Ba3Sr3As2PBr3 (Cm), +3.6% biaxial strain parallel to (010)
functional: DFT-PBEsol
remark: without LO-TO splitting
highest-frequency Γ mode without LO–TO splitting: 212 cm^-1